When a sheet of NbSSe in R3m (1 layer) is calculated with optB88-vdW (remark: doubtful), the work function is 5.85 eV.
When a free-standing 2D crystal of hafnium(IV) telluride is calculated with DFT (PBE), the work function is 4.75 eV.